crystal & system & theory & remark & result \\
\hline
hydroxylated anatase TiO2(001) at a terminal OH coverage of 4.7 nm⁻² & surface O atom (bonded to Ti, and to Zr of the adsorbate; accepting an H bond from O; 0.1 Å above the adsorbate-free surface's top heavy atom) beside reacted ZrCp(NMe2)3 (turned into C11H24N3Zr (with H from the slab, on O)), coverage 0.78 per nm² & r²SCAN on r²SCAN+rVV10 geometries & the real surface's full reconstruction is left out; other products may be lower & O Bader charge (ground state) -1.14 e; final-state Bader charge of O, including the core-hole charge -0.73 e \\
amorphous InGaO_x (In/Ga = 1/1) & In atom (bonded to 6 O at 2.11 to 2.35 Å), defect-free, quenched sample 6 & LAK on r²SCAN geometries & such values missed their lab check, which had only other elements; a learned potential made the glass & quadrupole coupling constant C_Q of ¹¹⁵In 264 MHz \\